First-principles data

At the LAK level, an O vacancy in a stack of amorphous Al2O3 between TiN(001) electrodes with 5.2 more O per nm² (1.9 Å from the electrode's outer plane at interface 1, at a site bonded to 2 Al + 1 Ti, 8.6×10¹³ per cm²) (remark: one site in one model) shows a number of Bader electrons that the electrode gains from the defect of 0.77. According to r2SCAN, single missing O atom in a stack of amorphous Al2O3 between two Pt(111) electrodes (2.2 Å from the outermost electrode layer at interface 2, site with 2 Al + 1 Pt nearest neighbours, areal density 9.9×10¹³ cm⁻²) (remark: one site in one model) has a number of Bader electrons that the electrode gains from the defect of 1.13 and a shortest distance across the vacancy, Al-Pt of 2.55 Å.